Calculated properties

According to LDA, TaNS (P21/c) has a ⟨d⟩ from the S site to its 3 NNs of 2.506 Å.